gas-phase ligand exchange between TiH2Cl2 and BH3 to form TiH3Cl and BH2Cl / PBE0-D3(BJ)//ωB97X-D3(BJ) (remark: not checked against measurements) / reaction enthalpy at 298 K 107.1 kJ/mol
the gas-phase protolysis Pt(CH3)2(CO)2 + HBr → Pt(CH3)Br(CO)2 + CH4 / r²SCAN-D4//ωB97X-D3(BJ) (remark: the same calculation in ωB97M-V missed its lab check on transition metals' reaction enthalpies) / reaction enthalpy at 298 K -122.4 kJ/mol
the gas-phase protolysis AlF3 + CH3CH2OH → Al(CH3CH2O)F2 + HF / ωB97M-V//ωB97X-D3(BJ) / reaction enthalpy at 298 K 39.6 kJ/mol / Gibbs energy of reaction at 100 °C and 1 bar 41.3 kJ/mol / Gibbs energy of reaction at 200 °C and 1 bar 42.5 kJ/mol / Gibbs energy of reaction at 300 °C and 1 bar 43.6 kJ/mol / Gibbs energy of reaction at 400 °C and 1 bar 44.7 kJ/mol
the gas-phase protolysis SiCl4 + CH3SH → SiCl3SCH3 + HCl / CCSD(T)//ωB97X-D3(BJ) / reaction enthalpy at 298 K 23.2 kJ/mol
Rh(C2H4)2(acac) + PH3 → RhH(C2H4)2(acac)(PH2) (gas phase, oxidative addition), acac: acetylacetonate / PW6B95-D3(BJ)//ωB97X-D3(BJ) (remark: the same calculation in ωB97M-V missed its lab check on transition metals' reaction enthalpies) / reaction enthalpy at 298 K 28.1 kJ/mol
the gas-phase protolysis MoO2Cl2 + CH3CH2OH → MoO2(CH3CH2O)Cl + HCl / ωB97M-V//ωB97X-D3(BJ) (remark: this method missed its lab check on transition metals' reaction enthalpies) / reaction enthalpy at 298 K -1.9 kJ/mol / Gibbs energy of reaction at 100 °C and 1 bar 4.7 kJ/mol / Gibbs energy of reaction at 200 °C and 1 bar 7.2 kJ/mol / Gibbs energy of reaction at 300 °C and 1 bar 9.6 kJ/mol / Gibbs energy of reaction at 400 °C and 1 bar 12.0 kJ/mol
gas-phase ligand exchange between HfH3(CH3O) and AlH3 to form HfH4 and AlH2(CH3O) / PBE0-D3(BJ)//ωB97X-D3(BJ) (remark: not checked against measurements) / reaction enthalpy at 298 K 88.2 kJ/mol
gas-phase oxygen transfer NbCp(CO)3 + N2O → NbOCp(CO)3 + N2 / ωB97M-V//ωB97X-D3(BJ) (remark: this method missed its lab check on transition metals' reaction enthalpies) / reaction enthalpy at 298 K -381.3 kJ/mol / Gibbs energy of reaction at 100 °C and 1 bar -384.1 kJ/mol / Gibbs energy of reaction at 200 °C and 1 bar -384.9 kJ/mol / Gibbs energy of reaction at 300 °C and 1 bar -385.9 kJ/mol / Gibbs energy of reaction at 400 °C and 1 bar -387.0 kJ/mol
formation of Ir(SiCl3)Cl2 from IrCl3 and SiCl2 via gas-phase insertion / PW6B95-D3(BJ)//ωB97X-D3(BJ) (remark: the same calculation in ωB97M-V missed its lab check on transition metals' reaction enthalpies; strong spin-orbit coupling is left out) / reaction enthalpy at 298 K -312.3 kJ/mol
gas-phase oxidative addition of SiH2Cl2 to Pt(CH3)2(CO) to form Pt(SiH2Cl)(CH3)2Cl(CO) / CCSD(T)//ωB97X-D3(BJ) (remark: the same calculation in ωB97M-V missed its lab check on transition metals' reaction enthalpies) / reaction enthalpy at 298 K -45.1 kJ/mol
gas-phase conversion of WH3(O)Cl to WH4(O) via protonolysis by H2 with release of HCl / CCSD(T)//ωB97X-D3(BJ) (remark: the same calculation in ωB97M-V missed its lab check on transition metals' reaction enthalpies) / reaction enthalpy at 298 K 185.8 kJ/mol
gas-phase reaction CH3CH2N(CH3)CH3 → HN(CH3)2 + C2H4 / r²SCAN+rVV10//PBE0-D3(BJ) (remark: not checked against measurements) / reaction enthalpy at 298 K 96.3 kJ/mol
gas-phase conversion of TiBr2I2 to TiBrI3 via protonolysis by HI with release of HBr / PBE0-D3(BJ)//ωB97X-D3(BJ) (remark: the same calculation in ωB97M-V missed its lab check on transition metals' reaction enthalpies) / reaction enthalpy at 298 K 8.5 kJ/mol
the gas-phase protolysis MnCp2 + HBr → MnCpBr + CpH / ωB97M-V//ωB97X-D3(BJ) (remark: this method missed its lab check on transition metals' reaction enthalpies; a ground state's spin is unsure) / reaction enthalpy at 298 K -61.4 kJ/mol / Gibbs energy of reaction at 100 °C and 1 bar -67.6 kJ/mol / Gibbs energy of reaction at 200 °C and 1 bar -69.6 kJ/mol / Gibbs energy of reaction at 300 °C and 1 bar -71.4 kJ/mol / Gibbs energy of reaction at 400 °C and 1 bar -73.2 kJ/mol
gas-phase ligand exchange Ir(acac)3 + AlH3 → IrH(acac)2 + AlH2(acac), acac: acetylacetonate / PBE0-D3(BJ)//ωB97X-D3(BJ) (remark: not checked against measurements) / reaction enthalpy at 298 K -185.2 kJ/mol
gas-phase ligand exchange between InF3 and SiCl(CH3)3 to form InClF2 and SiF(CH3)3 / PW6B95-D3(BJ)//ωB97X-D3(BJ) (remark: not checked against measurements) / reaction enthalpy at 298 K -102.2 kJ/mol
gas-phase reaction MoCp2 + SiH3NHSiH3 → MoH(N(SiH3)2)Cp2, second reactant: a molecular model of an imide bridge; surface modeled: silicon nitride / PW6B95-D3(BJ)//ωB97X-D3(BJ) (remark: not checked against measurements) / reaction enthalpy at 298 K -114.3 kJ/mol
gas-phase protolysis Pt(CH3)3Cp + HI → Pt(CH3)3I + CpH / ωB97M-V//ωB97X-D3(BJ) (remark: this method missed its lab check on transition metals' reaction enthalpies) / reaction enthalpy at 298 K 16.9 kJ/mol / Gibbs energy of reaction at 100 °C and 1 bar 3.7 kJ/mol / Gibbs energy of reaction at 200 °C and 1 bar 0.5 kJ/mol / Gibbs energy of reaction at 300 °C and 1 bar -2.5 kJ/mol / Gibbs energy of reaction at 400 °C and 1 bar -5.3 kJ/mol
gas-phase ligand exchange between GeH4 and SiCl4 to form GeH3Cl and SiHCl3 / PW6B95-D3(BJ)//ωB97X-D3(BJ) (remark: not checked against measurements) / reaction enthalpy at 298 K 19.9 kJ/mol
gas-phase ligand exchange Ru(C2H5)Cp(CO)2 + Al(CH3)3 → Ru(C2H5)(CH3)(CO)2 + Al(CH3)2Cp / r²SCAN-D4//ωB97X-D3(BJ) (ωB97X-V for some structures) (remark: not checked against measurements) / reaction enthalpy at 298 K 160.1 kJ/mol
gas-phase ligand exchange between PtF6 and SiH2I2 to form PtF5I and SiH2FI / PW6B95-D3(BJ)//ωB97X-D3(BJ) (remark: not checked against measurements; strong spin-orbit coupling is left out) / reaction enthalpy at 298 K -248.9 kJ/mol
gas-phase protolysis NbH3Cp2 + HCOOH → NbH2(HCOO)Cp2 + H2 / PW6B95-D3(BJ)//ωB97X-D3(BJ) (remark: the same calculation in ωB97M-V missed its lab check on transition metals' reaction enthalpies) / reaction enthalpy at 298 K -48.7 kJ/mol
gas-phase reaction Co(tmeda)Cl2 + SiH2Cl2 → CoH(tmeda)Cl + SiHCl3, tmeda: tetramethylethylenediamine / r²SCAN-D4//ωB97X-D3(BJ) (remark: not checked against measurements) / reaction enthalpy at 298 K 83.5 kJ/mol
the gas-phase protolysis Pt(CH3)3Cp + CH3CH2OH → Pt(CH3CH2O)(CH3)2Cp + CH4 / r²SCAN-D4//ωB97X-D3(BJ) (remark: the same calculation in ωB97M-V missed its lab check on transition metals' reaction enthalpies) / reaction enthalpy at 298 K 9.4 kJ/mol
formation of SiHClFSiF3 from SiF4 and SiHCl via gas-phase insertion / r²SCAN-D4//ωB97X-D3(BJ) / reaction enthalpy at 298 K -172.3 kJ/mol
formation of GeH3SiCl3 from SiHCl3 and GeH2 via gas-phase insertion / ωB97M-V//ωB97X-D3(BJ) / reaction enthalpy at 298 K -168.1 kJ/mol / Gibbs energy of reaction at 100 °C and 1 bar -111.1 kJ/mol / Gibbs energy of reaction at 200 °C and 1 bar -95.3 kJ/mol / Gibbs energy of reaction at 300 °C and 1 bar -79.7 kJ/mol / Gibbs energy of reaction at 400 °C and 1 bar -64.1 kJ/mol
gas-phase ligand exchange NbH3Cp2 + Zn(C2H5)2 → NbH2(C2H5)Cp2 + ZnH(C2H5) / PBE0-D3(BJ)//ωB97X-D3(BJ) (remark: not checked against measurements) / reaction enthalpy at 298 K 50.2 kJ/mol
gas-phase conversion of SiHClI2 to SiHI3 via protonolysis by HI with release of HCl / ωB97M-V//ωB97X-D3(BJ) / reaction enthalpy at 298 K 16.1 kJ/mol / Gibbs energy of reaction at 100 °C and 1 bar 20.9 kJ/mol / Gibbs energy of reaction at 200 °C and 1 bar 22.5 kJ/mol / Gibbs energy of reaction at 300 °C and 1 bar 24.1 kJ/mol / Gibbs energy of reaction at 400 °C and 1 bar 25.8 kJ/mol
gas-phase abstraction Mo((CH3)3CN)2Cl2 + OH → Mo(CH3C(CH2)(CH3)N)((CH3)3CN)Cl2 + H2O / ωB97M-V//ωB97X-D3(BJ) (remark: this method missed its lab check on transition metals' reaction enthalpies; a species has a lower, rearranged form) / reaction enthalpy at 298 K -61.0 kJ/mol / Gibbs energy of reaction at 100 °C and 1 bar -68.1 kJ/mol / Gibbs energy of reaction at 200 °C and 1 bar -70.1 kJ/mol / Gibbs energy of reaction at 300 °C and 1 bar -72.3 kJ/mol / Gibbs energy of reaction at 400 °C and 1 bar -74.5 kJ/mol
gas-phase reaction between MoOCl3 and SiH2Cl2 yielding the addition product Mo(SiH2ClO)Cl4 / CCSD(T)//ωB97X-D3(BJ) (remark: not checked against measurements) / reaction enthalpy at 298 K -8.8 kJ/mol
the gas-phase oxidative addition IrCl(CO)3 + CH4 → IrH(CH3)Cl(CO)3 / ωB97M-V//ωB97X-D3(BJ) (remark: this method missed its lab check on transition metals' reaction enthalpies) / reaction enthalpy at 298 K 39.3 kJ/mol / Gibbs energy of reaction at 100 °C and 1 bar 91.2 kJ/mol / Gibbs energy of reaction at 200 °C and 1 bar 105.4 kJ/mol / Gibbs energy of reaction at 300 °C and 1 bar 119.4 kJ/mol / Gibbs energy of reaction at 400 °C and 1 bar 133.3 kJ/mol
gas-phase oxidative addition of CH3OH to Rh(CH2CHCH2)(CO) to form RhH(CH2CHCH2)(CH3O)(CO) / ωB97M-V//ωB97X-D3(BJ) (remark: this method missed its lab check on transition metals' reaction enthalpies) / reaction enthalpy at 298 K 8.1 kJ/mol / Gibbs energy of reaction at 100 °C and 1 bar 70.8 kJ/mol / Gibbs energy of reaction at 200 °C and 1 bar 87.8 kJ/mol / Gibbs energy of reaction at 300 °C and 1 bar 104.5 kJ/mol / Gibbs energy of reaction at 400 °C and 1 bar 121.1 kJ/mol